ordered SnS0.5Se1.5 [No. 10], +2.4% biaxial strain in the (001) plane by r²SCAN+rVV10 → effective mass of electrons 0.30 m₀
Sn3Zn2CdS3Se3 [P31m] by DFT (PBEsol) → effective mass of electrons 0.36 m₀
InGa5P3As3 [No. 156], at 3 GPa by DFT-LDA → effective mass of electrons 0.04 m₀
Y2BiTaO7 [Imma] by BLYP → effective mass of electrons 0.79 m₀
tin(IV) oxide [No. 180] by AM05 → effective mass of electrons 0.40 m₀ [lab value: SnO2 (P42/mnm): electron mass 0.3 m_e (density-of-states)]
ScAlN2 [P4/mmm] by DFT-LDA → effective mass of electrons 0.20 m₀
ScAl3O6 [No. 146], -1% biaxial strain in the (0001) plane by DFT (PBEsol) → effective mass of electrons 2.42 m₀
MoSeTe [No. 187], +2.25% biaxial strain in the (0001) plane, other dimensions held by rev-vdW-DF2 (remark: doubtful: the gap is so narrow that the bands may be inverted) → effective mass of electrons 0.66 m₀
Cd2SSe [P3m1] by WC → effective mass of electrons 0.07 m₀
HfTiO4 [Pmn21], +3% uniaxial strain along [010] by DFT (PBEsol) → effective mass of electrons 0.97 m₀
dialuminum tritelluride [No. 146], +1.5% shear strain between [1-100] and [0001] by BLYP → effective mass of electrons 0.16 m₀
ScSbSTe2 [R3m], on the lattice of InSbSTe2 by PBE+D3(BJ) → effective mass of electrons 0.35 m₀
NaAgI2O6 [No. 7] by PBE+rVV10L → effective mass of electrons 0.79 m₀
La2GaAlO6 [No. 127] by PBE+D3(BJ) → effective mass of electrons 0.60 m₀
sodium metaniobate [No. 161] by DFT-LDA → effective mass of electrons 0.69 m₀
InGaAlP3 [No. 156] by DFT (PBEsol) → effective mass of electrons 0.12 m₀
Sc2Ge2Te5 [P-3m1], +1% biaxial strain in the (0001) plane by DFT-LDA (remark: doubtful) → effective mass of electrons 0.46 m₀
ordered In0.5Ga0.5Se [No. 187], on the lattice of InGaS2 by PBE+D3(BJ) → effective mass of electrons 0.45 m₀
GeSn5N8 [F-43m], -1.5% uniaxial strain along [001] by r2SCAN meta-GGA → effective mass of electrons 0.13 m₀
ordered InSe0.5S0.5, 2D slab by WC → effective mass of electrons 0.21 m₀
ZrGeSi2O8 [P2/m] by DFT (PBE) → effective mass of electrons 0.67 m₀
BeZnSi2P4 [No. 82], at 4 GPa by DFT (PBE) (remark: doubtful) → effective mass of electrons 0.46 m₀
In3Ga5P8 [Pm] by DFT (PBEsol) → effective mass of electrons 0.13 m₀
ZrGe2SiO8 [No. 5] by DFT (PBEsol) → effective mass of electrons 0.64 m₀